First-principles data

According to vdW-DF2, FeB (Cmcm) has a magnetization M of 0.71 Bohr magnetons per atom. In the lab, FeB (Pnma) shows a saturation moment per atom of 0.56 μB (extrapolated to 0 K).
According to WC, TaPt4 (I4/m) has an electronic density of states near the Fermi level (within about 0.4 eV) of 0.990 states/eV per atom.